Simulation summary

* (100) surface of molybdenum, initially bare, with 10.1 fluorine atoms added per square nanometer, recoil ejection of Mo from the surface, kick along the outward normal to the Mo atom, which has 9 Mo-Mo and 2 Mo-F bonds to the surface and lies 1.43 Å below the highest atom, 0.79 nm² cell at 0 K: DFT-r2SCAN mean length of its Mo-Mo bonds to the surface before the kick 2.94 Å, mean length of its Mo-F bonds to the surface before the kick 2.12 Å, net Bader charge of the kicked molybdenum atom prior to recoil 0.59 e, average Bader charge on the bonded F neighbours prior to recoil -0.66 e, average Bader charge on the bonded Mo neighbours prior to recoil 0.28 e